In$_3$BiTe$_4$ in Pmmn, no. 59, zinc-for-indium substitution (site 2 of 2), 1/12 substitution by DFT-PBEsol => near-Fermi-level density of states (DOS, window half-width ≈ 0.4 eV) 0.435 states/eV per atom
Ta$_2$NbW$_4$ in Cm, no. 8 by DFT-PBEsol => near-Fermi-level density of states (DOS, window half-width ≈ 0.4 eV) 0.642 states/eV per atom
Hf$_8$Ni$_6$CuAu in Cm, no. 8 by DFT (r2SCAN) => near-Fermi-level density of states (DOS, window half-width ≈ 0.4 eV) 0.647 states/eV per atom, mixing enthalpy with respect to Pm Hf$_4$Ni$_3$Au and Pm Hf$_4$Ni$_3$Cu -0.365 meV atom⁻¹
Zr$_4$NiS$_8$ in C2/m, no. 12, neutral carbon interstitial, supercell size: 26 atoms by optB88-vdW => near-Fermi-level density of states (DOS, window half-width ≈ 0.4 eV) 0.375 states/eV per atom
Cr$_5$B$_2$Ge in I4/mcm, no. 140 by HSEsol => near-Fermi-level density of states (DOS, window half-width ≈ 0.4 eV) 0.634 states/eV per atom
Rh$_7$Ni in Fm$\bar{3}$m, no. 225 by DFT-PBEsol => near-Fermi-level density of states (DOS, window half-width ≈ 0.4 eV) 1.419 states/eV per atom, spin polarization near E$_F$ -1.72 %, largest local magnetic moment (spin contribution) 0.780 μ_B
La$_2$RhSi$_3$ in P6/mmm, no. 191, neutral missing rhodium atom, supercell size: 24 atoms by r2SCAN-L => near-Fermi-level density of states (DOS, window half-width ≈ 0.4 eV) 0.479 states/eV per atom
LaScZn$_4$ in F$\bar{4}$3m, no. 216 by r2SCAN+SOC => near-Fermi-level density of states (DOS, window half-width ≈ 0.4 eV) 0.610 states/eV per atom